Crystal & Symmetry & Method & Remark & top zone-centre optical mode [cm⁻¹] \\
\hline
TaRu5 & P-62m & PET-OMAD-S (machine-learned potential) & without LO-TO splitting & 223 \\
Cr2GaB & P63/mmc & PBEsol & without LO-TO splitting & 725 \\